Computed values

| Formula | Space group | Functional | Magnetic moment [μB per atom] |
|---|---|---|---|
| CsBS6 | Pmn21, no. 31 | r2SCAN+rVV10 | 0.00 |